Simulation summary

C40 TaSi<sub>2</sub>
functional: r2SCAN meta-GGA
remark: without LO-TO splitting
highest optical phonon frequency at Γ: 412 1/cm

NbCrCo (Imma), at 6 GPa
functional: HSE06 hybrid DFT
calculated E<sub>gap</sub>: 0.00 eV

CaP (P-6m2, #187)
functional: GGA-PBEsol
calculated E<sub>gap</sub>: 0.23 eV

ordered CuIn<sub>0.5</sub>Ga<sub>0.5</sub>S<sub>2</sub> (I-4, #82), under +5.4% shear between [001] and [110]
functional: HISS
remark: without LO-TO splitting
highest optical phonon frequency at Γ: 370 1/cm